Simulation summary

rev-vdW-DF2 predicts that adsorbed CF3CHO on Ir(111) with preadsorbed N at 3.9 atoms/nm² (slab area 1.03 × 10⁻¹⁴ cm² per cell) has a shortest O–Ir bond length between adsorbate and surface of 2.01 Å, a shortest C–Ir bond length between adsorbate and surface of 2.14 Å, a d_O–C of the adsorbed species of 1.38 Å, a d_C–H of the adsorbed species of 1.11 Å, a C-C bond length of the adsorbed species of 1.53 Å and a longest C-F bond length in the adsorbate of 1.36 Å.